## Cu (Fm-3m, cubic), interstitial Ar, most stable site, Ar takes a site of Cu and pushes that atom out, Ar next to 13 Cu, host Cu displaced off the lattice sites, Ar taken from Ar gas
r2SCAN results
remark: not checked against measurements; the small cell strains the interstitial, raising its energy
solution energy (without zero-point energy): 9.17 eV
solution energy (with zero-point energy): 9.21 eV

## Ru (P6₃/mmc, hexagonal), silver as a solute on the (0001) face, one Ag atom for each 8.1 Å of step, square-microfaceted close-packed A step, on a non-reconstructed (01-19) vicinal face whose terraces average 10.5 Å across and are bounded alternately by A and B steps, measured from Ag embedded mid-terrace in place of an outermost-layer Ru atom
PBEsol results
remark: not checked against measurements
site energy (in place of a step-edge Ru atom): -0.48 eV
site energy (in place of a top-layer Ru atom at the step's foot): 0.52 eV
site energy (attached to the step as an adatom, with the extra Ru atom at the bulk's energy): -0.50 eV
site energy (as an adatom on the terrace, with the extra Ru atom at the bulk's energy): 0.18 eV

## TaN (P-62m, hexagonal), r2SCAN-relaxed structure
r2SCAN results
mean Fermi velocity: 7.76 ×10⁵ m/s

## gas-phase electron-impact dissociative ionization Ti(GeH₃)Cl₃ + e⁻ → Cl⁺ + Ti(GeH₃)Cl₂ + 2e⁻
PBE0-D3(BJ)//ωB97X-D3(BJ) results
remark: not checked against measurements
thermochemical threshold energy at 0 K: 17.15 eV

## N dangling bond (backed by three Ga) with O in place of the N near the interface of SiO2 on the polar faces of GaN, interface 2 (SiO₂ on N-polar GaN(000-1)), 1.1 Å into the GaN
HISS results
remark: one site in one model; not checked against measurements
passivation reaction energy (negative if exothermic) exchanging atoms with O2 molecules and N2 molecules (Fermi level at mid-gap of GaN): -4.46 eV

## Si(100)-(2×1), with one Br on each dimer atom, etch step (*Si)2(*SiBr)SiBr + H(g) → Si-H-Si, with the radical bridging the two atoms whose bond has parted (H• breaking the Si-Si back bond), 1.18 nm² cell
HSE06-D3(BJ)//r2SCAN+rVV10 with a CCSD(T) cluster correction results
remark: this method missed its lab check on barriers; semilocal DFT tends to lower or remove radicals' barriers; the saddle covers only a later part of the step
activation barrier (from the start of the path): 0.17 eV
transition-state energy (relative to the separated reactants): -0.28 eV

## elementary step IrO(CH₂CHCHCH₂)* + * → IrO* + CH₂CHCHCH₂* on Ir(211)
harmonic transition-state theory on RPBE//rev-vdW-DF2 results
remark: the barrier may be far too high, as the path may not begin at the reactant's lowest pose
log10 of the forward rate constant in s⁻¹ (200 °C): 7.9
log10 of the forward rate constant in s⁻¹ (300 °C): 8.8
log10 of the forward rate constant in s⁻¹ (400 °C): 9.5
log10 of the backward rate constant in s⁻¹ (300 °C, per site at unit coverages): -1.0

## zinc blende AlN co-doped with 12.5% Zn and 4.17% Mo on the cation sites, fully relaxed, single Al₄₀Zn₆Mo₂N₄₈ SQS
r2SCAN+rVV10 results
effective coordination number of N: 3.9
mean bond length of N: 1.899 Å

## 4H-SiC, Se substitutional on C, 4H, C(h) site, q = +2
r2SCAN results
distance from Se to Si (the 3 nearest Si): 2.24 Å
stretching force constant between Se and Si (the 3 nearest Si): 10.9 eV/Å²
distance from Se to Si (the 4th nearest Si): 2.26 Å
stretching force constant between Se and Si (the 4th nearest Si): 10.1 eV/Å²

## SiGe cluster model SiH(GeH₃)F-H undergoing Si-H oxidation by aqueous HO₂⁻, stepwise oxidation mechanism, 3 additional explicit waters, etchant concentration 1 mol/L
ωB97M-V/SMD//B3LYP-D4 results
remark: this method missed its lab check; probably too high, as this functional overestimates saddles with a long O-O bond
Gibbs energy barrier at 25 °C (largest rise from the reactants or any minimum reached first): 74.9 kJ/mol
log10 of the Eyring rate per bond in s⁻¹ (25 °C, 1 mol/L of etchant): -0.3
log10 of the second-order Eyring rate constant per bond in L mol⁻¹ s⁻¹ (25 °C, dilute limit): 6.1

## aqueous cleavage of the Si-N bond of SiH(NH2)2-NHSiH3 (a cluster model of hydrogen-rich nitride or polysilazane) by F⁻, associative attack at 1 molar etchant, with 3 more water molecules included explicitly
ωB97M-V/SMD//B3LYP-D4 results
remark: this method missed its lab check; ωB97M-V's Si-N barriers are far below those from measured etch rates
Gibbs energy barrier at 25 °C (largest rise from the reactants or any minimum reached first): 69.1 kJ/mol
log10 of the Eyring rate per bond in s⁻¹ (25 °C, 1 mol/L of etchant): 0.7
log10 of the second-order Eyring rate constant per bond in L mol⁻¹ s⁻¹ (25 °C, dilute limit): 0.7

## OH-terminated amorphous Al₂O₃ (7.2 OH nm⁻²), reaction [CH3S]* + MoCl5 → Cl* + [CH3S]MoCl4 at a full inhibitor layer of methanethiol (bound by MeSH + OH* → CH3S* + H2O; 4.5 per nm²), less one molecule per cell,, 1.11 nm² supercell
rev-vdW-DF2//r2SCAN+rVV10 results
remark: not checked against measurements; an unconfirmed saddle; one patch of a glass that a learned potential made; the slab has a lower form
transition-state energy (relative to the separated reactants): -1.17 eV
activation barrier (from the adsorbed state): 0.35 eV